First-principles data

CuSbF6 (space group Fm-3m), Nb(Sb), 1/4 substitution; HSE06; net magnetic moment of the simulation cell (spin only) 0.000 μ_B; largest single-site spin moment (m_max) 0.000 μ_B
HgScRbBr6 (space group P312), (11-20) slab, 14.1-Å-thick slab; HSE06; E_vac − E_VBM 7.69 eV
SnPbSe2 (space group Cmmm), (100) slab, 10.6-Å-thick slab; r2SCAN; mean nearest-neighbour distance 2.906 Å; slab thickness between the outermost nuclei 8.704 Å; shortest nearest-neighbor distance 2.803 Å
Cd2SeS (space group Cmmm); HSE06; energy of mixing ΔE_mix (reference states: CdSe and CdS, both in space group P42/mnm) 2.774 meV atom⁻¹
MoCu2Al6 (space group P-3m1); LDA; D(E) averaged from about 0.4 eV below to about 0.4 eV above EF 0.429 states/eV per atom
OsRb2F6 (space group P-3m1), Cu(i)^{0}, 27-atom cell, μi = μi(pure element); PET-OMat-S (machine-learned potential); defect formation enthalpy ΔHf 2.25 eV
MnRbSe2 (space group I-4m2), (100) slab, 7.9-Å-thick slab; PBEsol; net spin moment 1.00 μB/atom
CaMgNi2In4 (space group Amm2), Cd substituting for Ca, 1 in 4; PBEsol+DMFT; maximum long-time d-shell magnetic moment in the paramagnetic phase 0.040 μ_B; max. instantaneous d moment 0.936 μ_B
Tl8Hg4TeSeO2 (space group C2/m); HSE06; theoretical VBM–CBM gap 0.00 eV
TaLaBa2O6 (space group R-3), Cr(Ta), 1/4 substitution; HSE06; theoretical ε(lowest unoccupied) − ε(highest occupied) 1.991 eV; net magnetic moment of the simulation cell (spin only) 1 μ_B; largest single-site spin moment (m_max) 1.008 μ_B
In2CdO4 (space group I41/amd), Bi(Cd), 1/4 substitution; PBEsol; substitution energy 0.89 eV
AuSc2Mg (space group P4/mmm); HSEsol; D(E) averaged from about 0.4 eV below to about 0.4 eV above EF 0.348 states/eV per atom